{"formula": "orthorhombic HfSn₃O₈", "sg": "No. 47", "xc": "PBEsol", "electron effective mass m* [m_e]": 0.25}